At the RPBE at r²SCAN's lattice level, La on the Zr site complexed with H at an interstitial site (La_Zr–H_i) in hafnium zirconate (Pc, no. 7) (orthorhombic (polar), alternately stacked (001) planes of Hf and Zr, defect charge -2, C1 point symmetry) shows a bond length H-Hf (at the defect, 96-site cell, one k-point) of 2.041 Å.